Within PBE, the (100) surface of matlockite-type BaFCl (P4/nmm) (8.9 Å film) is found to have an E_vac − E_CBM of 1.26 eV.
Within LDA, a nanosheet of MoS6W2 (Cm) (2 layers thick) (remark: doubtful) is found to have an E_vac − E_CBM of 4.34 eV.